1. InGaS2 in P-6m2: MACE-MPA-0+D3(BJ) (machine-learned potential) mean atomic volume 24 Å³ per atom